DFT results

Calculations on a neutral Bi-on-W antisite in Bi2WO6 [P42/mnm] (36-atom cell, from the pure elements) with AM05 (remark: doubtful: it includes the strain energy of another functional's geometry) yield a defect formation enthalpy ΔH_f of 5.69 eV.
Calculations on a neutral I vacancy in rhombohedral CsCaI3 [No. 167] (supercell size: 30 atoms, reference: pure elements) with HSE06 yield a defect formation enthalpy ΔH_f of 3.71 eV.
With r2SCAN, we obtain for a neutral Rh vacancy (site 2 of 3) in tetragonal Rh5Ni2 [No. 139] (rhodium-rich, 35 atoms/cell) a defect formation enthalpy ΔH_f of 1.75 eV.
With HSE06, we obtain for a neutral Ga-on-Sc antisite defect in trigonal CaScCu2Ga2 [No. 164] (supercell size: 36 atoms, reference: pure elements) (remark: doubtful: it includes the strain energy of another functional's geometry) a defect formation enthalpy ΔH_f of 1.56 eV.
Calculations on a neutral Pd vacancy (site 3 of 4) in tetragonal Sc2HfPd9 [No. 123] (supercell size: 24 atoms, reference: pure elements) with PET-OMat-S (machine-learned potential) yield a defect formation enthalpy ΔH_f of 1.92 eV.
With SevenNet-0 (machine-learned potential), we obtain for neutral C at an interstitial site in monoclinic Nb2Mo4IrAl [No. 6] (supercell size: 32 atoms, reference: pure elements) a defect formation enthalpy ΔH_f of 1.12 eV.
Calculations on a neutral Pd vacancy in tetragonal BaPd4BiP2 [No. 123] (supercell size: 32 atoms, reference: pure elements) with rMS-RPBEl (remark: doubtful: it includes the strain energy of another functional's geometry) yield a defect formation enthalpy ΔH_f of 0.89 eV.
With PBEsol, we obtain for neutral H at an interstitial site in tetragonal Cs2PbCl2At2 [No. 139] (supercell size: 35 atoms, reference: pure elements) a defect formation enthalpy ΔH_f of 2.07 eV.
Calculations on a neutral As-on-Al antisite defect (site 1 of 4) in orthorhombic ordered Ga0.125Al0.875As [No. 38] (supercell size: 64 atoms, reference: pure elements) with r2SCAN+D3(BJ) (remark: doubtful: it includes the strain energy of another functional's geometry) yield a defect formation enthalpy ΔH_f of 2.70 eV.
With AM05, we obtain for a neutral Br vacancy in Cs2BrClF2 [I4mm] (30-atom cell, from the pure elements) (remark: doubtful: it includes the strain energy of another functional's geometry) a defect formation enthalpy ΔH_f of 1.30 eV.
With r2SCAN, we obtain for a neutral Te vacancy in Ag3Te [C2/m] (32-atom cell, Te-rich) (remark: doubtful: it includes the strain energy of another functional's geometry) a defect formation enthalpy ΔH_f of 0.48 eV.
Calculations on a neutral Ga vacancy in rhombohedral BaCa2Zn2Ga2 [No. 166] (supercell size: 28 atoms, reference: pure elements) with HSE06 (remark: doubtful: it includes the strain energy of another functional's geometry) yield a defect formation enthalpy ΔH_f of 1.52 eV.